AgAuCaGeTe4 [I-4] by HSE → theoretical band-gap energy 0.87 eV